Simulation summary

Calculations on CoRu [Pmma] with DFT (LDA) yield a near-Fermi-level density of states (DOS, window half-width ≈ 0.2 eV) of 1.407 states/eV per atom, an avg. Fermi velocity vF of 2.720 10⁵ m/s, a spin polarisation of the electronic states near the Fermi level of 10.57 % and a highest spin moment of any atom of 0.511 μB.

With TM, we obtain for Ni₄Pt₄Ta [I4/mmm] a near-Fermi-level density of states (DOS, window half-width ≈ 0.2 eV) of 0.992 states/eV per atom, a spin polarisation of the electronic states near the Fermi level of -44.32 % and a highest spin moment of any atom of 0.381 μB.

With DFT-r2SCAN, we obtain for Al₅NiRu₄ [C2/m] a near-Fermi-level density of states (DOS, window half-width ≈ 0.2 eV) of 0.434 states/eV per atom, a Voigt–Reuss–Hill shear modulus of 121.3 GPa, a VRH Young's modulus of 305.5 GPa, a Poisson's ratio from the Hill-averaged bulk and shear moduli of 0.259, an aggregate compressional wave velocity VP of 6.980 km s⁻¹ and a transverse acoustic velocity vT in polycrystalline form of 3.981 km s⁻¹.

Calculations on CoPS3 [C2/m] with r2SCAN+rVV10 yield a near-Fermi-level density of states (DOS, window half-width ≈ 0.2 eV) of 0.529 states/eV per atom.

With DFT-r2SCAN, we obtain for AlNi₄Ca₄ [C2/m] (+1.5% biaxial (010) strain at constant perpendicular cell length) a near-Fermi-level density of states (DOS, window half-width ≈ 0.2 eV) of 0.506 states/eV per atom, an E(ε) − E(0) of 3.627 meV per atom and an average in-plane normal stress (+ tensile, − compressive) of 1.794 GPa.

With DFT-r2SCAN, we obtain for PdRuGe₂Si₂ [R3̄m] a near-Fermi-level density of states (DOS, window half-width ≈ 0.2 eV) of 0.384 states/eV per atom.

Calculations on Al₅Cu₄ [P1̄] with DFT (LDA) yield a near-Fermi-level density of states (DOS, window half-width ≈ 0.2 eV) of 0.300 states/eV per atom.

With DFT (LDA), we obtain for In₃BSb₄ [R3̄m] (at 6 gigapascals) a near-Fermi-level density of states (DOS, window half-width ≈ 0.2 eV) of 0.482 states/eV per atom.

With DFT-r2SCAN, we obtain for Ni₆Ir [R3̄m] a near-Fermi-level density of states (DOS, window half-width ≈ 0.2 eV) of 1.227 states/eV per atom, a spin polarisation of the electronic states near the Fermi level of -65.94 % and a highest spin moment of any atom of 0.869 μB.

Calculations on In₅Pd [P4/mmm] (-0.75% [110] uniaxial strain) with DFT-PBEsol yield a near-Fermi-level density of states (DOS, window half-width ≈ 0.2 eV) of 0.382 states/eV per atom, an E(ε) − E(0) of 0.198 meV per atom and a tension-positive uniaxial stress of -0.349 GPa.

With r2SCAN+SOC, we obtain for Al₃RuCo₄ [P4mm] a near-Fermi-level density of states (DOS, window half-width ≈ 0.2 eV) of 0.648 states/eV per atom, a highest spin moment of any atom of 1.989 μB and a magnitude of the largest atomic orbital magnetic moment of 0.071 μB.

Calculations on BiAu₃S₄ [C2/m] with DFT (LDA) yield a near-Fermi-level density of states (DOS, window half-width ≈ 0.2 eV) of 0.206 states/eV per atom.